Calculated properties

Task: estimate the r2SCAN+D3(BJ) result for MoVS3Se in Cm.
Answer: mean density of states in a window of roughly ±0.4 eV centred on EF 0.500 states/eV per atom

Q: What does HSE12s give for an iodine-for-selenium substitution (site 3 of 4) in Mo₃ReS₄Se₄ in No. 156 (1/12 substitution)?
A: The mean density of states in a window of roughly ±0.4 eV centred on EF is 0.384 states/eV per atom.

Q: What does HSE06 hybrid DFT give for Sc substituting for Zr in Hf3ZrBi2P2 in P3m1 (1 in 4)?
A: The mean density of states in a window of roughly ±0.4 eV centred on EF is 0.287 states/eV per atom.

Q: What does optB88-vdW give for a neutral vacant copper site (site 3 of 3) in AuCu₆Sn₅ in No. 187 (36-atom supercell)?
A: The mean density of states in a window of roughly ±0.4 eV centred on EF is 0.364 states/eV per atom.

Q: What does DFT (PBEsol) give for Mg substituting for Ag in 2H-AgNiO2 in P63/mmc (1 in 8)?
A: The mean density of states in a window of roughly ±0.4 eV centred on EF is 0.516 states/eV per atom, the near-EF spin polarization is 55.83 %, the net spin magnetisation per cell is 7.449 μ_B and the highest spin magnetic moment among all atomic sites is 0.712 μ_B.

Q: What does r2SCAN+D3(BJ)+SOC give for neutral bismuth on the phosphorus site in Ti₂PBi in No. 194 (32-atom supercell)?
A: The mean density of states in a window of roughly ±0.4 eV centred on EF is 0.524 states/eV per atom.

Q: What does DFT-LDA give for L12 Ni₃Ge in No. 221?
A: The mean density of states in a window of roughly ±0.4 eV centred on EF is 0.684 states/eV per atom.

Task: estimate the r2SCAN+rVV10 result for an iron-for-ruthenium substitution (site 2 of 3) in BiRu₃O₆ in No. 146 (1/9 substitution) (remark: doubtful: the cells may be in different spin or electronic states, so their differences needn't come from the stated change).
Answer: mean density of states in a window of roughly ±0.4 eV centred on EF 0.502 states/eV per atom and net spin magnetisation per cell 4.146 μ_B

Task: estimate the HSE06 hybrid DFT result for neutral cobalt on the gallium site in full-Heusler HfCo₂Ga (32-atom supercell).
Answer: mean density of states in a window of roughly ±0.4 eV centred on EF 0.492 states/eV per atom, near-EF spin polarization -17.49 %, net spin magnetisation per cell 18.84 μ_B and highest spin magnetic moment among all atomic sites 2.252 μ_B

Q: What does HSE06 hybrid DFT give for a neutral vacant platinum site (site 2 of 2) in Pt₆PdNi₈ in No. 12 (30-atom supercell) (remark: doubtful: the cells may be in different spin or electronic states, so their differences needn't come from the stated change)?
A: The mean density of states in a window of roughly ±0.4 eV centred on EF is 0.341 states/eV per atom, the near-EF spin polarization is -30.40 %, the net spin magnetisation per cell is 21.82 μ_B and the highest spin magnetic moment among all atomic sites is 1.340 μ_B.

Q: What does SG4 give for Zr₂AuAg in No. 139?
A: The mean density of states in a window of roughly ±0.4 eV centred on EF is 0.929 states/eV per atom.

Task: estimate the rev-vdW-DF2 result for a neutral vacant strontium site (next to 5 Ga and 3 Ir) in Sr₂IrGa₂ in No. 12 (30-atom supercell).
Answer: mean density of states in a window of roughly ±0.4 eV centred on EF 0.678 states/eV per atom

Q: What does SCAN give for an iridium-for-silicon substitution in fluorite-type nickel disilicide (1/16 substitution)?
A: The mean density of states in a window of roughly ±0.4 eV centred on EF is 0.304 states/eV per atom.

Q: What does BEEF-vdW give for a neutral vacant oxygen site (next to 1 Fe and 1 Zr) in Sr₃ZrFe₂O₉ in No. 164 (45-atom supercell)?
A: The mean density of states in a window of roughly ±0.4 eV centred on EF is 0.251 states/eV per atom, the near-EF spin polarization is -42.49 %, the net spin magnetisation per cell is 21.97 μ_B and the highest spin magnetic moment among all atomic sites is 3.203 μ_B.

Q: What does optB88-vdW give for TaSnS2Se2 in P-3m1?
A: The mean density of states in a window of roughly ±0.4 eV centred on EF is 0.309 states/eV per atom.

Q: What does HSE06 hybrid DFT give for PtNiGe₂ in No. 11?
A: The mean density of states in a window of roughly ±0.4 eV centred on EF is 0.261 states/eV per atom.